Computed values

At the HSE06 on r²SCAN+rVV10 geometries level, a free-standing HfO₂ slab (parent phase: polar orthorhombic Pca21, orientation: (110), cation layers: 8) (polar axis along c, each face with 1 × (2 N substituted for 3 O) per 36 Å² surface cell) (remark: not checked against measurements; the k-mesh can miss a band edge) shows an average ionization potential of the two surfaces of 5.89 eV, an E_vac − E_CBM averaged over both faces of 1.35 eV and a calculated VBM–CBM gap (counting any surface states) of 4.5 eV.
At the one-shot HSE06 on r²SCAN+rVV10 orbitals and geometries level, a slab model of the monoclinic ZrO₂ (110) surface (P21/c, free-standing, 8 cation layers) (uncapped, biaxial strain: +3%) (remark: this method missed its lab check; the k-mesh can miss a band edge) shows an ionisation energy from the bulk band edge (mean of both faces) of 6.82 eV.